r2SCAN run on tetragonal HeCa3Al2O6 in I4/mmm finished: volumetric mass density = 3.54 g cm⁻³, formation energy with respect to competing phases = 119 meV atom⁻¹, cohesive energy Ec = 5.44 eV atom⁻¹
r2SCAN run on Cu2GeSeS2 in Imm2 finished: volumetric mass density = 4.90 g cm⁻³, formation energy with respect to competing phases = 2 meV atom⁻¹, cohesive energy Ec = 3.73 eV atom⁻¹
r2SCAN run on LiPd2Sn in Fm-3m finished: volumetric mass density = 9.02 g cm⁻³, formation energy with respect to competing phases = -51 meV atom⁻¹, cohesive energy Ec = 3.90 eV atom⁻¹, DOS at the Fermi level = 0.37 per eV per atom
r2SCAN run on CoPdSi in Pnma finished: volumetric mass density = 8.65 g cm⁻³, formation energy with respect to competing phases = 56 meV atom⁻¹, cohesive energy Ec = 4.94 eV atom⁻¹, DOS at the Fermi level = 0.40 per eV per atom
r2SCAN+rVV10 run on Cd2Sn2Sb3As in C2 finished: volumetric mass density = 5.73 g cm⁻³, formation energy with respect to competing phases = 9 meV atom⁻¹, cohesive energy Ec = 2.71 eV atom⁻¹
r2SCAN run on monoclinic RbCu2Sb2 in C2/m finished: volumetric mass density = 5.75 g cm⁻³, formation energy with respect to competing phases = 31 meV atom⁻¹, cohesive energy Ec = 2.95 eV atom⁻¹, DOS at the Fermi level = 0.27 per eV per atom
r2SCAN+U run on tetragonal Ca15Cu16MnO32 in I4/mmm finished: volumetric mass density = 4.87 g cm⁻³, formation energy with respect to competing phases = 51 meV atom⁻¹
r2SCAN run on In2BiP in I-42d finished: volumetric mass density = 6.20 g cm⁻³, formation energy with respect to competing phases = 41 meV atom⁻¹, cohesive energy Ec = 2.81 eV atom⁻¹, DOS at the Fermi level = 0.00 per eV per atom